Calculated properties

IrSi [Pnma], Cd on Si's site, rich limits set by the pure elements or spontaneous vacancies, ignoring other compounds
functional: optB86b-vdW on r2SCAN geometries
remark: not checked against measurements
solution energy (Ir-rich, Cd from bulk Cd): 1.37 eV
solution energy (Si-rich, Cd from bulk Cd): 2.66 eV

an extra Fe atom in amorphous HfO2, charge +2, Fermi level at mid-gap, mean over cells' lowest sites
functional: r2SCAN
remark: not checked against measurements; a learned potential made the glass; the glass settled further in some cells
solution energy (against bulk Fe): 0.44 eV
solution energy (against a free Fe atom): -4.19 eV

AuAl2 (purple gold) [Fm-3m], Al-site Sc (ScAl), rich limits from the elemental reference phases or the onset of spontaneous vacancy formation, neglecting secondary compound phases
functional: PBEsol on r2SCAN geometries
remark: not checked against measurements
solution energy (Au-rich, Sc from bulk Sc): -0.79 eV
solution energy (Al-rich, Sc from bulk Sc): -0.11 eV

Ti3SiC2 (titanium silicocarbide) [P6_3/mmc], Ti-site Na (NaTi), energetically preferred site among the inequivalent ones
functional: r2SCAN
remark: not checked against measurements
solution energy (against bulk Na and bulk Ti): 4.50 eV

Nb2N (diniobium nitride) [P-31m], Nb-site Os (OsNb), rich limits from the elemental reference phases or the onset of spontaneous vacancy formation, neglecting secondary compound phases
functional: optB86b-vdW on r2SCAN geometries
remark: not checked against measurements
solution energy (Nb-rich, Os from bulk Os): 2.59 eV
solution energy (N-rich, Os from bulk Os): 1.01 eV

an extra Sr atom in organosilicate glass (SiCOH) with one methyl group to three Si, charge +2, Fermi level at mid-gap, mean over cells' lowest sites
functional: DD-PBE0 on r2SCAN geometries
remark: not checked against measurements; the glass is a bond-switching model
solution energy (against a free Sr atom): -4.27 eV

an extra Rh atom in organosilicate glass (SiCOH) with CH2 as a quarter of its bridges, charge +2, Fermi level at mid-gap, mean over cells' lowest sites
functional: PBEsol on r2SCAN geometries
remark: not checked against measurements; the glass is a bond-switching model
solution energy (against bulk Rh): 7.20 eV
solution energy (against a free Rh atom): 0.53 eV

HfN [Fm-3m], He trapped at a vacancy of N, He next to 3 Hf and 3 N, including the vacancy's formation, He taken from He gas, removed N referred to the pure element
functional: r2SCAN+rVV10 on rescaled r2SCAN geometries
remark: not checked against measurements
solution energy (without zero-point energy): 7.10 eV
solution energy (with zero-point energy from r2SCAN): 7.21 eV